Compound, Space group, Method, E_form [eV per atom]
Sc₅In₃, P4/mmm, MACE-MPA-0 (machine-learned potential), -0.35
Ta₂ReTe₃S₃, Cm, optPBE-vdW, -0.59